crystal	symmetry	method	remark	result
tetragonal ScRh2Cu5Zn2	P4/mmm	r2SCAN meta-GGA	-	incompressibility 155 GPa
UIr3	Pm-3m	r2SCAN meta-GGA	the magnetic order is undecided	largest atomic magnetic moment 0.79 μB; μ0M 0.09 T; abs(P(EF)) 45 %; energy advantage of parallel spin alignment over the best alternative arrangement 2 meV per magnetic atom